{"compound": "Sr3Ga2P4", "space_group": "No. 15", "system": "gap: HSE06, wavelength: 589, thickness: 500", "method": "r²SCAN+rVV10 with independent particles and HSE06's gap, where absorption reaches 1 per μm", "remark": "by direct transitions alone, 0.54 eV above the indirect gap", "optical absorption edge taken at α = 1 μm⁻¹ [eV]": 2.30}
{"compound": "KP4N7", "space_group": "No. 62", "system": "gap: HSE06, wavelength: 589, thickness: 500", "method": "r²SCAN with independent particles and HSE06's gap, where absorption reaches 1 per μm", "remark": "0.30 eV above the gap", "optical absorption edge taken at α = 1 μm⁻¹ [eV]": 5.67}
{"compound": "TiOI", "space_group": "No. 59", "system": "gap: HSE06, wavelength: 589, thickness: 500", "method": "r²SCAN+U+rVV10 with independent particles and HSE06's gap, where absorption reaches 1 per μm", "remark": "by direct transitions alone, 0.78 eV above the indirect gap", "optical absorption edge taken at α = 1 μm⁻¹ [eV]": 2.52}
{"compound": "MgIn2Te4", "space_group": "No. 82", "system": "gap: HSE06, wavelength: 589, thickness: 500", "method": "r²SCAN+rVV10 with independent particles and HSE06's gap, where absorption reaches 1 per μm", "optical absorption edge taken at α = 1 μm⁻¹ [eV]": 2.06}